Simulation summary

r²SCAN+rVV10 with HSE06 band edges run on ZnAlSbTe (R3m, rhombohedral) finished: Fermi-level limit for hole doping measured upward from the top of the valence band = 0.03 eV, n-type doping limit below the CBM = 0.78 eV
r²SCAN with HSE06 band edges run on Cu2HgSiSe2S2 (Fmm2, orthorhombic), H(i) defect, growth conditions giving the lowest defect formation energy finished: formation energy for EF in the middle of the band gap = 1.36 eV
r²SCAN run on α-NaNH2 (001), outermost layer Na, subsurface 2 H, from the bulk band edges finished: conduction band minimum below the vacuum level = 2.76 eV
r²SCAN run on Cu3AsO4 (110) (P-43m, cubic), outermost layer CuAsO2, subsurface O finished: E_vac − EF = 4.81 eV